{"formula": "O vacancy with added NH near the interface of amorphous Al2O3 on ZnO(11-20)", "case": "0.5 Å into the amorphous Al2O3 from interface 1", "xc": "HSE06", "remark": "one site in one model; its depth differs with its charge; this method missed its lab check", "energy of the +2/0 transition level relative to the valence-band edge of ZnO [eV]": 1.29}